DFT results

PBEsol predicts that MnSTe (P-6m2, no. 187) (remark: not the ground state) has a DOS within ~0.2 eV of EF of 0.398 states/eV per atom, a DOS spin polarization near EF of 47.68 % and a largest local magnetic moment (spin contribution) of 3.797 μB.